Calculated properties

Within r2SCAN, SrLaMg₄ (No. 216) is found to have a Sr 4d partial density of states at the Fermi level per eV per Sr atom of 0.78, a La 5d partial density of states at the Fermi level per eV per La atom of 1.26 and a La 4f partial density of states at the Fermi level per eV per La atom of 0.11. Bi3ScS6 (R-3) was studied in r2SCAN+rVV10, where its ΔE(VB1–VB2) equals 0.00 eV. Cu₆GaSn (No. 187) was studied in r2SCAN, where its interband ε_2 at 0.5 eV equals 81, its interband ε_2 at 0.75 eV equals 22, its interband ε_2 at 1 eV equals 8.9, its interband ε_2 at 1.25 eV equals 5.2, its interband ε_2 at 1.5 eV equals 3.8 and its interband ε_2 at 2 eV equals 6.2. Within r2SCAN, Ca₂CuAg (No. 11) is found to have a D(E_F) of 0.57 per eV per atom. C₁₀H₁₆N₂O₄ (No. 4) was studied in r2SCAN+rVV10, where its Pugh's ratio B/G equals 3.43, its longitudinal elastic wave velocity (v_l) equals 3.51 km s⁻¹, its shear-wave speed c_s equals 1.61 km s⁻¹, its Debye-averaged speed of sound equals 1.81 km s⁻¹, its T_Debye equals 262 K and its minimum lattice thermal conductivity equals 0.88 W m⁻¹ K⁻¹. Within r2SCAN, 6H-CaAlSi is found to have a wavelength of the reflectance dip of 720 nm and a reflectance at the local minimum of the reflection spectrum of 36 %. Within r2SCAN, TlCoHfS3 (P21/m) is found to have a shortest Co–S bond length of 2.28 Å, a shortest Hf–S bond length of 2.48 Å and a shortest Tl–S bond length of 3.15 Å. Within r2SCAN, Ta4NiPt (P4/mcc) is found to have a ΔH_f of -0.3 eV per atom. TlCaBiI6 (P312) was studied in r2SCAN+rVV10, where its main component V_zz of the EFG tensor at Tl equals 0.097 ×10²¹ V/m², its (V_xx − V_yy)/V_zz at the Tl site equals 0.00, its main component V_zz of the EFG tensor at Ca equals 0.041 ×10²¹ V/m², its (V_xx − V_yy)/V_zz at the Ca site equals 0.00, its magnitude of the Ca quadrupole coupling constant equals 0.040 MHz and its highest ν_NQR(Ca) equals 0.009 MHz. RbK₂HoV₂O₈ (No. 164) was studied in r2SCAN (remark: 4f levels left out), where its E_hull equals 0.0 meV atom⁻¹ and its density ρ equals 4.01 g/cc. Within HSE06, Ca2MnAl2Si4BO16 (P-1) is found to have a largest sphere-integrated Mn moment magnitude of 4.13 Bohr magnetons and a largest sphere-integrated O moment magnitude of 0.74 Bohr magnetons. C21H16FN (P-1) was studied in r2SCAN, where its r2SCAN gap without SOC equals 2.87 eV. Fr₂FeCl₆ (No. 225) was studied in r2SCAN+U+rVV10, where its size of the spin moment per iron atom with spin-orbit interaction included equals 3.79 Bohr magnetons and its net spin moment with SOC equals 4.00 μB per formula unit. CuAl₂ (No. 141) was studied in r2SCAN, where its avg. Bader charge (Cu) equals -1.42 e and its avg. Bader charge (Al) equals 0.71 e. Ca₃In₈ (No. 12) was studied in r2SCAN, where its ΔH_f equals -0.4 eV per atom. LaGe (Cmcm) was studied in r2SCAN, where its color coordinate L* equals 72, its CIELAB a* equals 3, its CIELAB yellow-blue coordinate b* equals 0.00 and its colour coordinate C* (CIELAB) equals 3. MgGeB2O6 (C2/c) was studied in r2SCAN, where its avg. Bader charge (Mg) equals 1.76 e, its avg. Bader charge (Ge) equals 2.54 e, its avg. Bader charge (B) equals 2.43 e and its avg. Bader charge (O) equals -1.53 e. Within r2SCAN shifted to the HSE06 gap with spin–orbit coupling, RbK₂Au₃Sb₂ (No. 166) is found to have a zero-frequency electronic refractive index of 3.19, an electronic dielectric constant of 10.2, a n at 589 nm of 4.38, a long-wavelength birefringence of 0.100, a Δn at 589 nm of 0.493 and an absorption threshold for vertical transitions at α = 1 μm⁻¹ of 1.24 eV. Within r2SCAN, Rb₄ThMo₄O₁₆ (No. 15) is found to have a density-of-states mass of conduction electrons of 12 mₑ, a N_C (300 K) of 1.1e+21 cm^-3, a CB1–CB2 separation of 0.00 eV, a hole effective mass of 19 mₑ, a DOS effective mass m*_DOS (holes) of 9.0 mₑ and a hole effective density of states (Nv) at 300 K of 6.8e+20 cm^-3. Within r2SCAN, TaV (Cmcm) is found to have a resistivity × MFP, worst axis of 26.5 ×10⁻¹⁶ Ω m². Sr₃Ga₄Al₂ (No. 187) was studied in r2SCAN, where its interband ε_2 at 0.5 eV equals 19, its interband ε_2 at 0.75 eV equals 20, its interband ε_2 at 1 eV equals 15, its interband ε_2 at 1.25 eV equals 12, its interband ε_2 at 1.5 eV equals 20 and its interband ε_2 at 2 eV equals 12. Sm₂Mn₃Sb₄S₁₂ (No. 2) was studied in r2SCAN, where its Pugh's ratio B/G equals 1.70, its longitudinal elastic wave velocity (v_l) equals 4.05 km s⁻¹, its shear-wave speed c_s equals 2.33 km s⁻¹, its Debye-averaged speed of sound equals 2.58 km s⁻¹, its T_Debye equals 274 K and its minimum lattice thermal conductivity equals 0.61 W m⁻¹ K⁻¹. Within r2SCAN+rVV10, KPbLaBr₆ (No. 163) is found to have a main component V_zz of the EFG tensor at K of 0.38 ×10²¹ V/m², a (V_xx − V_yy)/V_zz at the K site of 0.00, a magnitude of the K quadrupole coupling constant of 0.559 MHz, a highest ν_NQR(K) of 0.279 MHz, a main component V_zz of the EFG tensor at Pb of 2.23 ×10²¹ V/m² and a (V_xx − V_yy)/V_zz at the Pb site of 0.00. Within r2SCAN+rVV10, Nb₃SeI₄Cl₃ (No. 156) is found to have a main component V_zz of the EFG tensor at Cl of -5.57 ×10²¹ V/m², a (V_xx − V_yy)/V_zz at the Cl site of 0.12, a magnitude of the Cl quadrupole coupling constant of 11.0 MHz and a highest ν_NQR(Cl) of 5.51 MHz.